{"formula": "glassy SiO2 of low density", "case": "one CO molecule, at the bottleneck of one simulation cell, within a ring of 9 Si and 9 O, centered 2.88 Å from the nearest atom of the unperturbed glass, shortest contact C···O 2.85 Å", "xc": "PBE0-D3(BJ) on r²SCAN+rVV10 geometries", "remark": "not checked against measurements; the glass is a bond-switching model", "permeation activation energy E_P (maximum along the most favorable pathway through the glass, measured from the free gas) [eV]": -0.11, "percolation barrier for diffusion through the glass, measured from the deepest site [eV]": 0.22}
{"formula": "CHCHCHCHCC on the (111) surface of copper", "xc": "rev-vdW-DF2", "remark": "this method missed its lab check", "formation energy w.r.t. CH4(g) + H2(g) [eV]": 9.09}
{"formula": "BH2OH* → BH2* + OH* on W(110)", "xc": "harmonic transition-state theory on RPBE//rev-vdW-DF2", "log10(k_f/s⁻¹) at 200 °C": 6.0, "log10(k_f/s⁻¹) at 300 °C": 7.3, "log10(k_f/s⁻¹) at 400 °C": 8.2, "lg(k_rev/s⁻¹) at 300 °C, site-normalised, unit coverages": 5.3, "log10 of the reactive sticking probability at 300 °C": 0.0}
{"formula": "4H-silicon carbide", "sg": "P6_3mc", "case": "nitrogen–phosphorus complex (N_i–P_Si), 4H polytype, charge +1, spin 1/2, on the quasi-cubic site of Si, about C1 symmetry, nucleus: Si with 4 C at 1.82 to 1.89 Å, 1.82 Å from the atom with the most spin", "xc": "HSE", "remark": "the isotropic part lacks core polarization", "²⁹Si HFC A_xx (principal value of smallest magnitude) [MHz]": 30.5, "median-magnitude eigenvalue of A(²⁹Si) [MHz]": 31.1, "²⁹Si A-tensor eigenvalue of greatest magnitude [MHz]": 34.3}